r²SCAN+rVV10 run on YAgTe2 (P21/c) finished: electron density of states mass = 1.3 m_e, effective density of conduction states at 300 K = 3.6e+19 per cm³, distance to the next conduction band = 0.01 eV, hole mass = 0.37 m_e, hole density of states mass = 0.43 m_e, effective density of valence states at 300 K = 7.2e+18 per cm³
r²SCAN+U run on orthorhombic Cs2 F6 V1 (#63) finished: energy of formation = -3.18 eV/atom
DFT-r2SCAN run on YWB4 (Pbam) finished: bulk modulus = 229 GPa
DFT-HSE06 run on monoclinic YPS4 (yttrium thiophosphate) (#12) finished: theoretical band gap = 2.62 eV
DFT-r2SCAN run on monoclinic Ir2 Mg2 Si3 (#12) finished: colour CIELAB (L*) = 70, colour CIELAB (a*) = 4, colour CIELAB (b*) = 3, colour CIELAB (C*) = 5
r²SCAN+rVV10 shifted to the HSE06 gap run on orthorhombic Cs2 Pd3 Se6 U1 (#69) finished: refractive index at 589 nm (along a) = 2.98, refractive index at 589 nm (along b) = 2.71, refractive index at 589 nm (along c) = 2.87
DFT-r2SCAN run on Sr2Ir2Ga2B (C2/m), 193Ir Mössbauer spectrum finished: isomer shift against Ir metal (Ir) = 0.80 mm/s
r²SCAN with spin–orbit coupling run on tetragonal Au1 Mn7 N2 (#123) finished: orbital moments (spins along c, Au) = 0.071 μB, orbital moments (spins along c, N) = -0.002 μB, orbital moments (spins along a, Au) = 0.071 μB, orbital moments (spins along a, N) = -0.002 μB
DFT-r2SCAN run on monoclinic Na2 O6 Te1 Zn2 (#12) finished: electron mass (along b) = 0.37 m_e, electron mass (at 2° from a) = 0.38 m_e, electron mass (at 2° from the normal to the ab plane) = 0.51 m_e
DFT-r2SCAN run on La2ScPd3Ge4 (P-4m2) finished: interband ε2 (0.5 eV) = 62, interband ε2 (0.75 eV) = 31, interband ε2 (1 eV) = 22, interband ε2 (1.25 eV) = 19, interband ε2 (1.5 eV) = 22, interband ε2 (2 eV) = 14
r²SCAN shifted to the HSE06 gap run on rhombohedral Br8 Li5 Na3 (#166) finished: onset of direct absorption at 1 per μm = 5.81 eV, theoretical onset above band gap = 0.01 eV, onset of direct absorption at 10 per μm = 6.48 eV, direct absorption at 589 nm = 0.00 per μm, efficiency of an ideal solar cell 0.5 μm thick by direct absorption = 0.0 %
DFT-r2SCAN run on rhombohedral Cr3 Lu1 Mg2 S8 (#166) finished: electron density of states mass = 3.8 m_e, effective density of conduction states at 300 K = 1.8e+20 per cm³, distance to the next conduction band of its spin = 0.05 eV, hole mass = 3.3 m_e, hole density of states mass = 8.3 m_e, effective density of valence states at 300 K = 6e+20 per cm³